Computed values

We ran r2SCAN+rVV10 on pyridine adsorbed on Ir(111), with a quarter layer of O in fcc hollows (2×2) (coverage 0.98 per nm², intact) (remark: at best metastable, as a reacted form is lower in r2SCAN+rVV10) and found that its closest bonding distance of adsorbate N to surface Ir is 2.13 Å and its largest change in C-N bond length on adsorption is 0.014 Å.